Simulation summary

With r2SCAN+rVV10, we obtain for an MFM capacitor at V = 0 (film: Pca21 Hf₀.₅Zr₀.₅O₂ (001), both electrodes: TiN (111) with Ti termination) (8 cation planes thick, ordered alloy, rock-salt TiN strained to fit the film, abrupt single-domain model, polarization counted from cubic fluorite, with Nb in place of the metal of the electrode's first plane at its top interface, polarized toward the top interface, at the interface that the polarization points toward) (remark: not checked against measurements) an areal density of contacts from the film's Hf to the electrode's Nb of 15.1 per nm², a shortest length of contacts from the film's Hf to the electrode's Nb of 2.91 Å and a mean length of contacts from the film's Hf to the electrode's Nb of 3.39 Å.